{"formula": "ordered Sr₀.₅Ca₀.₅RuSi₀.₂₅Ge₀.₇₅", "sg": "I4mm, tetragonal", "case": "+2.4% biaxial strain in the (001) plane, other dimensions held", "xc": "DFT-r2SCAN", "density of states within about 0.4 eV of the Fermi level [states/eV per atom]": 0.359, "energy relative to the unstrained cell [meV/atom]": 16.01, "mean in-plane stress, positive in tension [GPa]": 4.763}
{"formula": "BaMnNiSbAs", "sg": "C2221", "xc": "DFT (LDA)", "density of states within about 0.4 eV of the Fermi level [states/eV per atom]": 0.716, "spin polarisation near the Fermi level [%]": 3.96, "largest spin moment on one atom [μB]": 2.929}
{"formula": "Pd₃Cu", "sg": "P4/mmm, tetragonal", "xc": "r2SCAN+SOC", "density of states within about 0.4 eV of the Fermi level [states/eV per atom]": 1.307}
{"formula": "ordered WIn₀.₅Ga₀.₅O₄", "sg": "Imm2, orthorhombic", "xc": "r2SCAN+rVV10", "remark": "doubtful: a missing or small moment may come from starting with too little spin, or none", "density of states within about 0.4 eV of the Fermi level [states/eV per atom]": 0.440}
{"formula": "V3CrMo", "sg": "Cmcm", "xc": "DFT-r2SCAN", "density of states within about 0.4 eV of the Fermi level [states/eV per atom]": 1.117, "highest zone-centre vibration of the computed cell [cm⁻¹]": 302.9, "energy of mixing from V3Cr2 and V3Mo2 in the I4/mmm structure [meV/atom]": 21.61}
{"formula": "Ca₃Zn₂Ga", "sg": "P4/mmm, tetragonal", "xc": "DFT-HSE06", "density of states within about 0.4 eV of the Fermi level [states/eV per atom]": 0.485}
{"formula": "Nb₂Te", "sg": "P4/nmm, tetragonal", "xc": "r2SCAN+rVV10+SOC", "density of states within about 0.4 eV of the Fermi level [states/eV per atom]": 0.630}
{"formula": "tantalum diselenide", "sg": "R3̄m, rhombohedral", "xc": "r2SCAN+rVV10", "density of states within about 0.4 eV of the Fermi level [states/eV per atom]": 0.466}
{"formula": "IrNiCuAl₃", "sg": "P4mm, tetragonal", "xc": "DFT-HSE06", "density of states within about 0.4 eV of the Fermi level [states/eV per atom]": 0.170}
{"formula": "FeCo₂NiB₂", "sg": "Fmm2, orthorhombic", "xc": "AM05", "density of states within about 0.4 eV of the Fermi level [states/eV per atom]": 1.004, "spin polarisation near the Fermi level [%]": -48.35, "largest spin moment on one atom [μB]": 1.954}
{"formula": "CoNiAu₂Sn₈", "sg": "I4/mmm, tetragonal", "xc": "DFT-r2SCAN", "density of states within about 0.4 eV of the Fermi level [states/eV per atom]": 0.461, "highest zone-centre vibration of the computed cell [cm⁻¹]": 165.4, "energy of mixing from CoAuSn4 and NiAuSn4 in the P4/mmm structure [meV/atom]": -0.247}
{"formula": "Si₄GeC₃", "sg": "P4̄3m, cubic", "xc": "DFT (LDA)", "density of states within about 0.4 eV of the Fermi level [states/eV per atom]": 0.165, "energy of mixing from SiC and SiGe in the F-43m structure [meV/atom]": 397.1}